DFT results

Within PBE+D3(BJ), monoclinic MoSeTe (Pm) is found to have a computed direct gap E_g,dir of 1.074 eV.
The (001) surface of GeSiO4 (P21) (21.4 Å film) was studied in HSE06@PBE, where its conduction band minimum below the vacuum level equals 5.05 eV.
A carbon dopant on a nitrogen site (C_N) (site 5 of 6) in trigonal gallium aluminum nitride (GaAlN2) (P3m1) (with 16.7% carbon) was studied in GGA-PBE (remark: doubtful), where its computed widest DOS gap near the Fermi level E_F equals 1.215 eV.
Within HSE06, a 2D sheet of SnSSe is found to have a computed band gap of 1.72 eV.
Within GGA-PBE, the (001) face of orthorhombic zirconium silicide (ZrSi2) (Cmcm) (thickness t = 9.1 Å) (remark: doubtful: it includes the strain energy of another functional's geometry) is found to have a γ_surf of 1.54 J m-2.
Experiment gives BaSe (cubic, Fm-3m) an ionisation energy of 4.7 eV (298 K, photoelectric threshold). Within GGA-PBE, the (001) surface of rock-salt BaSe (Fm-3m) (6.7 Å film) is found to have an ionization energy of 4.21 eV.
Within GGA-PBE, the (010) orthorhombic NiGe surface (thickness t = 5.2 Å) is found to have a workfunction of 4.46 eV.
A 2D sheet of orthorhombic Sn2SSe (Pmc2_1) (1-layer-thick film) was studied in HSE06@PBE, where its computed band gap equals 1.73 eV.
Within r2SCAN+rVV10, a 2D sheet of rhombohedral PbAs2Se2Te2 (R-3m) (1-layer-thick film) is found to have an ionization energy of 5.25 eV.
Within PBE+D3(BJ), a 2D sheet of rhombohedral lead mercury telluride (PbHgTe2) (R3m) (1-layer-thick film) is found to have an enthalpy of formation of 0.07 eV per atom.
A phosphorus dopant on a silicon site (P_Si) (site 3 of 15) in monoclinic GeSi15 (Cm) (1 out of 45) was studied in GGA-PBEsol (remark: doubtful), where its energy of substitution equals 0.17 eV.
A neutral Sn vacancy (site 3 of 4) in Si3GeSn2 (P1) (24-atom cell) was studied in LAK, where its computed E_LUMO − E_HOMO equals 0.000 eV.
tetragonal lanthanum scandium tantalum oxide (LaScTa2O8) (I-4) was studied in rSCAN, where its enthalpy of formation equals -3.41 eV per atom.
Neutral antisite germanium on the aluminum sublattice (Ge_Al) in trigonal lanthanum aluminum germanide (LaAl2Ge2) (P-3m1) (45-atom simulation cell, -1.5% equibiaxial strain parallel to (0001)) was studied in r²SCAN, where its N(E) within ~0.4 eV of E_F equals 0.342 states/eV per atom.
Within GGA-PBE, neutral antisite bismuth on the antimony sublattice (Bi_Sb) in a sheet of BiSbSeTe2 (supercell size: 20 atoms) is found to have a thickness between the outermost atoms of 7.292 Å, an average nearest-neighbor outward relaxation at the defect site of 0.048 Å and a maximum atomic displacement in the host lattice of 0.079 Å.
Experimentally, ZnTe (F-43m) has an ionisation energy of 5.79 eV. Within GGA-PBE, the (10-10) hexagonal ZnTe surface (P6_3mc) (thickness t = 14.8 Å) is found to have an ionization energy of 4.87 eV.